Computed values

Task: estimate the r2SCAN result for the (0 0 1) facet of tetragonal AlAu (space group P4/nmm, No. 129) (10.5 Å thick layer).
Answer: calculated band gap 0.00 eV
When bulk AlAu (monoclinic B31, P21/m) is measured, the band gap is 0 eV (metallic, no gap).